r2SCAN meta-GGA run on GeHfO₈TiZr (P222, no. 16) (remark: doubtful: the cell and its end members may not have kept one structure) finished: ΔE_mix vs. P422 HfZrTi₂O₈ and P422 HfZrGe₂O₈ = -15.85 meV per atom